At the r²SCAN+U level, KLiCu2Si4O12 (space group C2/m) shows a density of 3.36 g/cm³ and an energy above competing phases of 39 meV/atom.
At the DFT (r2SCAN) level, CsIr2O6 (space group Fd-3m) shows a density of 7.85 g/cm³, an energy above competing phases of -51 meV/atom, a cohesive energy of 4.59 eV/atom and a states at Fermi level of 0.61 per eV per atom.
According to r²SCAN+D4, GeSb2Se4 (space group R3m) has a density of 5.74 g/cm³ and an energy above competing phases of 44 meV/atom.
According to DFT (r2SCAN), monoclinic NaCa3CoO6 (space group C2) has a density of 3.35 g/cm³, an energy above competing phases of 238 meV/atom and a cohesive energy of 4.75 eV/atom.
At the DFT (r2SCAN) level, TiRh2Cu (space group P42/mmc) shows a density of 9.80 g/cm³, an energy above competing phases of 23 meV/atom, a cohesive energy of 5.43 eV/atom and a states at Fermi level of 0.59 per eV per atom.
According to DFT (r2SCAN), monoclinic Li3GdI6 (space group C2/m) has a density of 4.48 g/cm³, an energy above competing phases of 28 meV/atom and a cohesive energy of 3.09 eV/atom.
According to r²SCAN+rVV10, triclinic IrGe4As3 (space group P1) has a density of 7.41 g/cm³, an energy above competing phases of 45 meV/atom and a cohesive energy of 4.33 eV/atom.
At the r²SCAN+U level, monoclinic chromium molybdate (space group C2/c) shows a density of 3.42 g/cm³ and an energy above competing phases of -21 meV/atom.
According to DFT (r2SCAN), hexagonal HgHf2Zr2N3 (space group P63/mmc) has a density of 11.31 g/cm³, an energy above competing phases of 30 meV/atom, a cohesive energy of 6.38 eV/atom and a states at Fermi level of 0.42 per eV per atom.
Experiment gives Co2Ge (P63/mmc) a density of 8.91 g/cm³ (hexagonal, theoretical). At the DFT (r2SCAN) level, Ni2In-type dicobalt germanide shows a density of 9.16 g/cm³, an energy above competing phases of 138 meV/atom, a cohesive energy of 4.38 eV/atom and a states at Fermi level of 0.62 per eV per atom.
According to DFT (r2SCAN), tetragonal K2Ca(HF2)4 (space group P4/nnc) has a density of 2.46 g/cm³, an energy above competing phases of 13 meV/atom and a cohesive energy of 3.94 eV/atom.
At the DFT (r2SCAN) level, monoclinic Ni4Pt5 (space group C2/m) shows a density of 16.61 g/cm³, an energy above competing phases of 39 meV/atom, a cohesive energy of 5.31 eV/atom and a states at Fermi level of 1.07 per eV per atom.